Computed values

HSE06 on r2SCAN geometries run on amorphous multicomponent oxide with In, Ga and Zn cations in a mole ratio of 2:1:1, In atom (neighbours O at 2.06, 2.12, 2.16, 2.18 and 2.29 Å; nearest metal In at 3.07 Å; 2.04 Å from the defect) with the most spin in its sphere at an O vacancy (charge +1; the missing O was bonded to 3 In and 1 Zn; nearest metals In at 2.0 Å, Zn at 2.1 Å, In at 2.3 Å, In at 2.3 Å and In at 3.7 Å) (remark: not checked against measurements; a learned potential made the glass; it may ionize in a larger cell; this method's Ga and In couplings were 30 to 70% too small in two measured radicals; the isotropic part lacks core polarization; this form is never the stable one in HSE06) finished: ¹¹⁵In isotropic hyperfine coupling constant = 1455 MHz, weakest principal hyperfine coupling to the indium-115 nucleus = 1414 MHz, principal ¹¹⁵In hyperfine coupling constant of intermediate magnitude = 1416 MHz, largest-magnitude eigenvalue of the In-115 hyperfine matrix = 1535 MHz
LAK on r2SCAN geometries run on amorphous multicomponent oxide with In, Ga and Zn cations in a mole ratio of 1:2:1, In atom (neighbours O at 2.16, 2.16, 2.16, 2.18, 2.25 and 2.38 Å; nearest metal Zn at 3.08 Å; 6.13 Å from the defect) at an O vacancy (charge +1; the missing O was bonded to 1 In, 1 Ga and 1 Zn; nearest metals Ga at 1.9 Å, Zn at 2.0 Å, In at 2.6 Å, In at 3.1 Å and Ga at 3.4 Å) (remark: not checked against measurements; a learned potential made the glass; the isotropic part lacks core polarization; this form is never the stable one in HSE06) finished: ¹¹⁵In isotropic hyperfine coupling constant = 59.1 MHz, weakest principal hyperfine coupling to the indium-115 nucleus = 56.8 MHz, principal ¹¹⁵In hyperfine coupling constant of intermediate magnitude = 56.9 MHz, largest-magnitude eigenvalue of the In-115 hyperfine matrix = 63.7 MHz
LAK on r2SCAN geometries run on amorphous multicomponent oxide with In, Ga and Zn cations in a mole ratio of 1:3:6, In atom (neighbours O at 2.08, 2.15, 2.18, 2.24, 2.27 and 2.28 Å; nearest metal Ga at 3.01 Å; 4.54 Å from the defect) at an O vacancy (charge +1; the missing O was bonded to 1 Ga and 3 Zn; nearest metals Zn at 2.1 Å, Zn at 2.2 Å, Zn at 2.5 Å, Ga at 2.5 Å and Ga at 3.1 Å) (remark: not checked against measurements; a learned potential made the glass; the isotropic part lacks core polarization; this form is never the stable one in HSE06) finished: ¹¹⁵In isotropic hyperfine coupling constant = -14.4 MHz, weakest principal hyperfine coupling to the indium-115 nucleus = -13.1 MHz, principal ¹¹⁵In hyperfine coupling constant of intermediate magnitude = -14.4 MHz, largest-magnitude eigenvalue of the In-115 hyperfine matrix = -15.7 MHz
r²SCAN run on low-density non-crystalline InGaZnO₄ (mass density 5.24 g/cm³), In atom (neighbours O at 2.05, 2.08, 2.11, 2.24 and 2.26 Å; nearest metal In at 2.99 Å; 4.43 Å from the defect) at an O vacancy holding one H (charge 0; as H on metal; the missing O was bonded to 2 In and 2 Zn; nearest metals In at 1.8 Å, In at 2.2 Å, Zn at 2.3 Å, Zn at 2.5 Å and Ga at 4.0 Å) (remark: not checked against measurements; a learned potential made the glass; this method's Ga and In couplings were 30 to 70% too small in two measured radicals; the isotropic part lacks core polarization; this form is never the stable one in HSE06) finished: ¹¹⁵In isotropic hyperfine coupling constant = 70.4 MHz, weakest principal hyperfine coupling to the indium-115 nucleus = 68.0 MHz, principal ¹¹⁵In hyperfine coupling constant of intermediate magnitude = 68.5 MHz, largest-magnitude eigenvalue of the In-115 hyperfine matrix = 74.8 MHz